Computed values

crystal & space group & method & remark & conduction-band effective mass [mₑ] \\
\hline
AlGaSc₂N₄ & #12 & MS0 & doubtful & 0.47 \\
HgSrAsH & #156 & revTPSS & - & 0.13 \\
AlPbAgTe₃ & #8 & r²SCAN & doubtful & 0.29 \\
strontium metaphosphate (SrP₂O₆) & #12 & TASK & - & 0.61 \\
Zn₃MgS₂Te₂ & #160 & HSE & - & 0.19 \\
InCuMg₂Se₄ & #121 & GGA-PBEsol & - & 0.10 \\
ZnMg₂BN₃ & #194 & GAM & - & 0.24 \\
Al2Se2Te & I41md & OFR2 & - & 0.42 \\
SrGeN₂ & #122 & DFT-LDA & - & 0.30 \\
PtSr₂Se & #166 & r²SCAN & - & 0.27 \\
Zn₃Hg₂CdTe₆ & #25 & PBEsol+D3(BJ) & doubtful: the gap is so narrow that the bands may be inverted & 0.03 \\
Na2AlGaSe4 & I-42m & r2SCAN+SOC & doubtful & 0.44 \\
Bi₂Mg₂LiK & #99 & DFT-LDA & - & 0.06 \\
Sr5ZnO6 & C2/m & r²SCAN & - & 0.37 \\
WSc₂N₄ & #70 & r2SCAN+D3(BJ) & - & 0.40 \\
Al₃In₂P₄Sb & #160 & GGA-PBEsol & - & 0.12 \\